CaPt3B in #162 by r²SCAN -> density of states within about 0.4 eV of the Fermi level 0.282 states/eV per atom
Ta2W2VC5(110) surface in #139, 6.5 Å thin film by HISS (remark: doubtful: it includes the strain energy of another functional's geometry) -> surface energy 1.48 J/m²
stannite Cu2CdSnTe4, Fe replacing Cd, substituted fraction x = 1/4 by r2SCAN+rVV10 (remark: doubtful: the moment doesn't fit the electron count, so bands are partly filled on this k-mesh) -> net spin moment of the cell 3.852 μB, largest spin moment on one atom 3.357 μB
SrYSe2F(100) surface in #129, 8.1 Å thin film by HISS -> calculated band gap 1.80 eV
VPt4SSe9 in #156, Te replacing Se (site 8 of 9), substituted fraction x = 1/27 by HSE06+D3(BJ) (remark: doubtful: the cells may differ in a second way, such as a distortion that only some of them made, so their differences needn't come from the stated change) -> net spin moment of the cell 4.467 μB, largest spin moment on one atom 1.760 μB
titanium monoxide in #189, Cr replacing Ti (3-fold site), substituted fraction x = 1/18 by HSE06 (remark: doubtful: differences from other cells or methods may come from unequal k-meshes, smearings or other settings) -> largest spin moment on one atom 2.867 μB
Ba2MgSeO6 in #225, neutral interstitial H, 40 atoms/cell by WC -> net spin moment of the cell 0.925 μB, largest spin moment on one atom 0.158 μB
ordered Mg0.25Cd0.25Hg0.5Se in #156, neutral interstitial O, 32 atoms/cell by HSE06 -> calculated widest gap near the Fermi level 0.848 eV, calculated gap between filled and empty levels 0.848 eV
VNi2Ge, thin (010)-oriented layer, approximately 8 Å thick, indexed in the ordered unit cell, with Pd on the outermost Ni sites by HSE06 -> work function 4.73 eV
VSn3SSe7 in Pm, sheet, 2 layers by HSE06+D3(BJ) -> net moment 0.08 μB per atom
CuInGa4O8 in #216, neutral antisite In on the Ga sublattice, 28-atom simulation cell, with respect to the elemental phases by r²SCAN -> defect formation energy 1.09 eV
Cd2ZnS3 in Pmn21 by Stillinger-Weber (force field) -> volume 23.1 Å³ per atom
ordered Ga0.25Al0.75As0.625Sb0.375 in #8, neutral vacant As site (site 3 of 5), 32-atom simulation cell, with respect to the elemental phases by PET-OMat-S (machine-learned potential) -> defect formation energy 3.44 eV
Zr3Co8Ni in #8, neutral vacant Co site (site 2 of 4), 36 atoms/cell by PBEsol (remark: doubtful: it relaxed to a cell whose proportions differ from the given one's by over 8%) -> density of states within about 0.4 eV of the Fermi level 1.343 states/eV per atom, spin polarisation near the Fermi level -38.95 %, net spin moment of the cell 17.42 μB, largest spin moment on one atom 1.043 μB
θ-Al2O3 in C2/m by GW (G₀W₀@HSE06) -> calculated widest gap near the Fermi level 7.849 eV, calculated gap between filled and empty levels 7.849 eV [experiment: band gap = 7.4 eV (θ)]
Fe7Pt in #229, neutral vacant Fe site (next to 8 Fe), 32 atoms/cell by HSE06 -> net spin moment of the cell 82.32 μB, largest spin moment on one atom 3.248 μB
Mg2Pb3Se3Te2 in Imm2 by r2SCAN0 -> calculated band gap 2.10 eV
B5PAs3Sb in R3m, (11-20) surface, 6.8 Å film by r²SCAN -> surface energy 1.37 J/m²
CrIr2(10-10) surface in #189, 6.2 Å thin film by r²SCAN (remark: doubtful) -> work function 4.99 eV
MgCuSb in #62, Sn replacing Sb, substituted fraction x = 1/16 by PBEsol -> substitution energy 0.24 eV
Ir2Pt, thin (010)-oriented layer, about 12 Å thick, with copper in place of the outermost iridium by PBEsol -> density of states within about 0.2 eV of the Fermi level 1.300 states/eV per atom
ordered Na0.75Li0.25CN in #6 by r²SCAN -> calculated band gap 6.30 eV
RuRh2Pt(100) surface in #119, 7.6 Å thin film by HSE06 -> calculated band gap 0.00 eV
NaAuSe2(010) surface in #14, 8.4 Å thin film by PBEsol -> calculated band gap 0.31 eV